Simulation summary

| compound | case | method | remark | result |
|---|---|---|---|---|
| one Kr atom on free-standing pristine hexagonal bilayer SiO2 | - | transition-state theory on rev-vdW-DF2 on r²SCAN+rVV10 geometries | not checked against measurements; rough, by a factor of ten or more; no tunnelling | log10 of the crossing frequency in s⁻¹ through a single pore from the gas at 1 bar, 25 °C -25.6; log10 of the crossing frequency in s⁻¹ through a single pore from the gas at 1 bar, 400 °C -8.2 |
| the Al vacancy on Lu-terminated C15 Al2Lu(100) | ideal cut, lowest-energy termination | r²SCAN | not checked against measurements; its lowest form is Lu vacancy plus Lu on Al's site; uses lower magnetic states in which it wasn't relaxed; this ideal face wouldn't be stable in equilibrium | Vineyard attempt frequency (along the slower of two perpendicular surface axes) 170 THz; magnitude of the saddle's imaginary frequency (along the slower of two perpendicular surface axes) 2.1 THz |
| Au cluster with 5 atoms on Mo(110) | unreacted with the surface | RPBE | the same calculation in r2SCAN+rVV10 missed its lab check | energy of the heaped or upright form less the flat-lying form 0.84 eV |
| a-Ga-Zn-O (cation ratio Ga:Zn = 2:1) | Ga atom (neighbours O at 1.80, 1.81, 1.83 and 1.89 Å; nearest metal Zn at 3.00 Å; 4.66 Å from the defect) at an O vacancy holding one H (charge 0; as H on metal; the missing O was bonded to 3 Ga; nearest metals Ga at 1.6 Å, Ga at 2.1 Å, Ga at 2.1 Å, Zn at 3.4 Å and Ga at 3.5 Å) | HSE06 on r²SCAN geometries | not checked against measurements; a learned potential made the glass; this method's Ga and In couplings were 30 to 70% too small in two measured radicals; the isotropic part lacks core polarization; this form is never the stable one in HSE06 | A_iso(⁶⁹Ga) 51.9 MHz; smallest-magnitude principal component of the ⁶⁹Ga HFC tensor 48.2 MHz; principal value of A(⁶⁹Ga) with the second-largest magnitude 48.6 MHz; ⁶⁹Ga hyperfine tensor eigenvalue of greatest magnitude 58.8 MHz |
| gaseous ZrF(OH)3 | name: fluorotrihydroxozirconium | binary-encounter-Bethe (BEB) theory on Hartree-Fock orbitals with an ωB97M-V threshold | not checked against measurements; Hartree-Fock's electronic state may differ from DFT's | total electron-impact ionization cross section at 100 eV 9.79 Å²; total electron-impact ionization cross section at 200 eV 8.62 Å²; total electron-impact ionization cross section at 500 eV 5.50 Å²; total electron-impact ionization cross section at 1000 eV 3.45 Å² |
| the gas-phase dissociation Ta(SH)⁻ → Ta + SH⁻ | - | ωB97M-V//ωB97X-D3(BJ) | not checked against measurements; an atom's spin-orbit lowering may be too small | dissociation energy D_0 1.88 eV |
| Ru (0001), bare | reaction Ru(tmm)(CO)3 → C7H5O3Ru* + H* (by C-H scission; Ru(tmm)(CO)3 = tricarbonyl(trimethylenemethane)ruthenium) at a full inhibitor layer of trimethoxy(propyl)silane (bound by Si(nPr)(OMe)3 → SiC6H15O3* + ½ H2; 1.9 per nm²), 1.57 nm² surface unit cell | rev-vdW-DF2//r²SCAN+rVV10 | not checked against measurements; the inhibitors move aside, over an unknown barrier | reaction energy before product desorption, relative to the separated reactants -0.14 eV |
| W (110), bare | inhibitor layer of butanal (bound by butanal → C4H7O* + ½ H2), 1.48 nm² surface unit cell | rev-vdW-DF2//r²SCAN+rVV10 | r2SCAN+rVV10 missed its lab check on layers' densities and losses | saturation uptake per unit area, until sites run out or further molecules gain over 2.0 eV less than the first 4.0 molecules per nm² |
| initially bare Si0.5Ge0.5(100), with buckled dimers (p(2×2)), after adsorbing 4.9 Br per nm² | reaction HBr(g) → Br(surface) + 1/2 H2(g), surface unit cell of 1.23 nm² | HSE06//r²SCAN+rVV10 | r2SCAN+rVV10 missed its lab check on metals; one random arrangement of the alloy | average reaction energy from zero to this coverage -1.46 eV |
| OSG (SiCOH) with one methyl group per three Si atoms (modeled as Si30C10O55H30) | reaction Si-O + HF → Si-F + H-O of one molecule with one Si-O bond, attack on the Si of an SiO4 unit at one 1.63 Å bond chosen for a low saddle point, leaving O shared by 2 Si with a bridging angle of 127° | r²SCAN on r²SCAN+rVV10 geometries | the same calculation in r2SCAN+rVV10 missed its lab check on reaction energies; the glass is a bond-switching model | product-state energy with the free molecule plus empty glass as the zero of energy (negative = more stable) -0.48 eV |
| Σ41 (443)[1-10] symmetric tilt grain boundary in fcc Ir | - | RPBE | the same calculation in r2SCAN missed its lab check; a lower structure may exist | GB energy 1.344 J/m^2 |
| chlorinated monoclinic HfO2(-111), with 9.2 Cl per nm² | ligand transfer Cl* + Hhfac → hfac* + HCl, which hands hfac to a top Hf atom (originally bonded to 4 O and 3 Cl), 1.31 nm² cell | r²SCAN+rVV10 | not checked against measurements; includes the strain of a crowded layer | ΔE_ads before reaction (negative if bound) -0.55 eV |